Computed values

| crystal | space group | functional | result |
|---|---|---|---|
| orthorhombic SrPdPtAl5 | Imm2, orthorhombic | DFT-r2SCAN | Sr 4d contribution to N(EF) in states per eV per Sr atom 0.27; Pd 4d contribution to N(EF) in states per eV per Pd atom 0.13; Pt 5d contribution to N(EF) in states per eV per Pt atom 0.17; Al 3p contribution to N(EF) in states per eV per Al atom 0.26 |
| tetragonal La4Ge2Bi | I-42d, tetragonal | DFT-r2SCAN | density of states at the Fermi energy 0.66 per eV per atom |
| trigonal MnTeS | P3m1, trigonal | r²SCAN+rVV10 | modulus of the Mn atomic spin moment with SO coupling 3.38 μB; modulus of the Te atomic spin moment with SO coupling 0.25 μB; total spin magnetization with SOC 3.11 μB per formula unit |
| triclinic C13H12CuN2O8 | P-1, triclinic | r²SCAN+rVV10 | mean N Bader volume 12.2 Å³; mean H Bader volume 4.1 Å³; mean Cu Bader volume 10.8 Å³; mean C Bader volume 8.6 Å³; mean O Bader volume 17.3 Å³ |
| monoclinic K(H2SeO3)(HSeO3) | P21/c, monoclinic | r²SCAN+rVV10 | mean K Bader volume 18.9 Å³; mean H Bader volume 1.4 Å³; mean Se Bader volume 15.2 Å³; mean O Bader volume 16.3 Å³ |
| Ag2Au9Zn | P4/mmm | DFT-r2SCAN | ρλ along the worst axis 10.8 ×10⁻¹⁶ Ω m² |
| rhombohedral SrMg16Al12 | R3m, rhombohedral | DFT-r2SCAN | Sr 4d contribution to N(EF) in states per eV per Sr atom 0.55; Al 3p contribution to N(EF) in states per eV per Al atom 0.29 |
| triclinic C13H10Cl2N2O | P-1, triclinic | r²SCAN+rVV10 | E_f -0.09 eV/atom |